Simulation summary

r²SCAN run on Y2InGa3 (Fmmm, #69) finished: density of states at the Fermi energy = 0.39 per eV per atom
r2SCAN+U run on TaNbVO6 (P-31c, #163) finished: volume = 11 Å^3/atom